Calculated properties

## Mg(ClO4)2·4H2O (space group C2/m, monoclinic)
r2SCAN+rVV10 shifted to the HSE06 gap results
n(0): 1.51
electronic dielectric constant: 2.28
n at 589 nm: 1.52
static electronic birefringence: 0.037
optical anisotropy Δn (589 nm): 0.038
constringence: 81

## Ca2MgRh5Si2 (space group P4/mbm)
r2SCAN results
real permittivity ε′ at 633 nm: -4.7
ε2 at 633 nm: 17

## Nd2Tl (space group P6_3/mmc, hexagonal)
r2SCAN results
total spin moment without the 4f contribution (with SOC): 1.02 μB per formula unit

## Sr3Ga4Al7 (space group C2/m, monoclinic)
r2SCAN results
orbital-resolved DOS at EF for Sr 4d (eV⁻¹ per Sr atom): 0.31
orbital-resolved DOS at EF for Ga 4s (eV⁻¹ per Ga atom): 0.036
orbital-resolved DOS at EF for Ga 4p (eV⁻¹ per Ga atom): 0.21
orbital-resolved DOS at EF for Al 3p (eV⁻¹ per Al atom): 0.19

## Ba3BiAs (space group Cmmm, orthorhombic)
r2SCAN+rVV10 results
volume per atom: 43.7 Å^3/atom

## Cs2Cu3ZrF12 (space group P2_1/m, monoclinic)
r2SCAN results
magnetization M: 0.06 μB per atom

## Rh5Ir6Zn (space group Immm, orthorhombic)
r2SCAN results
EFG Vzz (Zn): 0.28 ×10²¹ V/m²
EFG asymmetry parameter η at the Zn site: 0.04
Zn quadrupolar coupling magnitude: 0.815 MHz
position of the highest-frequency peak in the zinc NQR spectrum: 0.244 MHz

## Y6CoBr10 (space group P-1, triclinic)
r2SCAN+rVV10 results
incompressibility: 24 GPa